Calculated properties

formula  system  method  remark  net spin on the atom (in its Voronoi cell) [electrons]
Si  H_i-O_i complex, charge 0, spin 1/2, about Cs symmetry, nucleus: Si with 1 O at 1.65 Å and 3 Si at 2.33 to 2.35 Å, 4.47 Å from the atom with the most spin  DD-PBE0 on HSE06 geometries  this charge is never the stable one; probably depends on the cell's size  0.010